Calculated properties

crystal, space group, system, theory, remark, result
ZrC, Fm-3m, "H migration by the interstitial mechanism, no tunneling", r²SCAN + harmonic transition-state theory, "not checked against measurements; most of the impurity would be trapped at vacancies, so a measured diffusivity would be lower", common logarithm of the diffusion constant in m² s⁻¹ at 100 °C -15.5; common logarithm of the diffusion constant in m² s⁻¹ at 400 °C -11.7; common logarithm of the diffusion constant in m² s⁻¹ at 800 °C -9.9; activation energy for diffusion from the Arrhenius slope at 400 °C 0.65 eV; log₁₀ of the diffusivity prefactor in m²/s at 400 °C -6.9
an interstitial O2 molecule in amorphous In-Ga-Zn oxide (In:Ga:Zn = 3:2:1), -, "at a site beside a void where it rests at charge 0 as a triplet O2 molecule, with O bonded to no metal, and O bonded to In at 2.39 Å", HISS, "a learned potential made the glass; not checked against measurements, and a related check on crystals missed; one site in one model", E_CBM - E(0/2-) 1.38 eV; E_CBM - E(0/1-) 1.57 eV; E_CBM - E(1-/2-) 1.19 eV